[PBE] (100)-oriented Ca4AsSbO surface in #107, 4.6 Å thin film: ionization potential = 2.71 eV
[PBEsol] Ba2PCl in R-3m, (11-20) surface, 9.1 Å film: ionization potential = 2.99 eV
[PBEsol] PtTe2, sheet: ionization potential = 4.77 eV
[PBEsol] (110)-oriented Mg3ZnO4 surface in #123, 10.6 Å thin film: ionization potential = 4.81 eV
[HSE06@PBE] BiSb3Se2Te4, neutral V_Se (next to 2 Bi and 4 Sb) in a sheet, 20-atom host supercell: ionization potential = 4.54 eV
[PBE] LiAg3Br4 in C2/m, (010) surface, 4.1 Å film: ionization potential = 6.28 eV
[rev-vdW-DF2] (110)-oriented HfNiSi surface in #216, 4.0 Å thin film: ionization potential = 4.14 eV
[optB88-vdW] (010)-oriented Nb2AsP surface in #44, 3.4 Å thin film: ionization potential = 5.06 eV
[PBEsol] Ta2O5 in Pmmn, (010) surface, 13.0 Å film: ionization potential = 5.64 eV
[LAK] Si in Ia-3, (001) surface, 13.3 Å film, hydrogen-capped: ionization potential = 4.47 eV
[PBE] Bi2Sb2SeTe2S3, sheet: ionization potential = 5.36 eV
[vdW-DF-C09] ReAg2Cl6 in R-3, sheet, 1 layer: ionization potential = 6.30 eV
[PBE+rVV10L] NaCl, (110)-oriented film, around 8 angstroms thick, outermost sodium swapped out for lithium: ionization potential = 6.88 eV
[PBEsol] (110)-oriented NaI surface in #225, 6.8 Å thin film: ionization potential = 5.42 eV; vs measured: NaI (Fm-3m): ionisation energy = 7.3 eV (photoemission threshold)
[PBEsol] (0001)-oriented α-quartz SiO2 surface, 5.5 Å thin film: ionization potential = 8.25 eV; vs measured: SiO2 (amorphous): ionisation energy = 9.4 eV
[PBEsol] (010)-oriented Lu2YN3 surface in #71, 4.8 Å thin film: ionization potential = 2.70 eV